First-principles data

formula  symmetry  method  volume [Å³ per atom]
Ga4TeS3H4  P1, no. 1  HSE06+D3(BJ)  19.4